Calculated properties

Calculations on a S self-interstitial in orthorhombic Cu2SiS3 in Cmc21, No. 36 with DFT-HSE06 (remark: further charges may be stable) yield an ε(0/2-) − E_v of 1.70 eV and an E_c − ε(0/2-) of 0.76 eV.
With DFT-r2SCAN, we obtain for the (11-20) surface of trigonal NaTb(SO4)2·H2O in P3121, No. 152 (terminated by 3 O, with O2H2 beneath, from the bulk band edges) (remark: 4f levels left out) an electron affinity χ of 1.55 eV.
Calculations on P on the Zn site in trigonal ZnMg2P2 in P3m1, No. 156 with DFT-HSE06 (remark: further charges may be stable) yield an ε(3+/+) − E_v of 0.33 eV, an E_c − ε(3+/+) of 1.33 eV, an ε(+/3-) − E_v of 0.88 eV and an E_c − ε(+/3-) of 0.77 eV.
Calculations on a S-on-O substitution in orthorhombic MgBaTe2O7 in Ama2, No. 40 (crystallographic site 8c, frac. coords. [0.01, 0.14, 0.69]) with DD-RSH-CAM yield an ε(2+/0) − E_v of 2.48 eV and an E_c − ε(2+/0) of 2.83 eV.
With DFT-r2SCAN, we obtain for the (011) surface of orthorhombic SnRhCuS4 in Imma, No. 74 (Cu-terminated, with 4 S beneath, from the bulk band edges) an ionisation energy of 6.29 eV.
With r²SCAN with HSE06 band edges, we obtain for a Ho-on-Ca substitution in monoclinic ScAgCaS3 in P21/m, No. 11 (growth conditions giving the lowest defect formation energy) a midgap formation energy of 0.44 eV.
With DFT-r2SCAN, we obtain for a dilute W solute in ZrSnTe in P4/nmm (remark: it replaces Sn) a solution enthalpy at the solid solubility limit of 2.44 eV and a ΔV on adding the solute of -6.7 Å³ per solute atom.
Calculations on a neutral Sn vacancy in Be2Sn2As3P in C2 (Sn-rich) with DFT-r2SCAN (remark: ends as As on Sn's site beside a vacancy of As) yield a total moment difference (final − initial) of 0.0 μB.